Calculated properties

With LDA on rescaled PBEsol geometries, we obtain for the [0-11] step (for a miscut toward (100)) on the (211) surface of cubic tungsten (W) (space group #229) (1 ML high, unreconstructed) (remark: the same calculation in r2SCAN+rVV10 missed its lab check; not converged with the slab's thickness or the k-mesh; depends on the convention for the terraces' area, here their perpendicular projection) a ratio of step energies (this one's per length to that of the step along [-111]) of 2.14.